{"compound": "ThSc2SrO6", "space_group": "I-42m", "method": "DFT-r2SCAN", "net magnetic moment [μB/atom]": 0.00}
{"compound": "CuSrNaC4", "space_group": "Cm", "method": "DFT-r2SCAN", "net magnetic moment [μB/atom]": 0.00}
{"compound": "BiAu2Cs5", "space_group": "R-3m", "method": "DFT-PBE", "net magnetic moment [μB/atom]": 0.00}
{"compound": "Co3MnMgSc", "space_group": "R3m", "method": "DFT-r2SCAN", "net magnetic moment [μB/atom]": 1.21}
{"compound": "Os2TaB", "space_group": "Pnma", "method": "DFT-PBE", "net magnetic moment [μB/atom]": 0.00}
{"compound": "Nd2N3", "space_group": "I-43d", "method": "r2SCAN+rVV10", "remark": "4f moments left out", "net magnetic moment [μB/atom]": 0.00}
{"compound": "KGe3AsSe5", "space_group": "P1", "method": "DFT-r2SCAN", "net magnetic moment [μB/atom]": 0.00}
{"compound": "Ta2MoRh", "space_group": "Fm-3m", "method": "DFT-r2SCAN", "net magnetic moment [μB/atom]": 0.00}
{"compound": "Nb6Ti2HfP", "space_group": "Cmcm", "method": "DFT-r2SCAN", "net magnetic moment [μB/atom]": 0.00}
{"compound": "TbBO3", "space_group": "R-3c", "method": "DFT-r2SCAN", "remark": "4f moments left out", "net magnetic moment [μB/atom]": 0.00}
{"compound": "Ir9Fe2Mn5", "space_group": "I4/mmm", "method": "DFT-r2SCAN", "net magnetic moment [μB/atom]": 0.11}
{"compound": "Rb3VO8C", "space_group": "Cm", "method": "r2SCAN+rVV10", "net magnetic moment [μB/atom]": 0.00}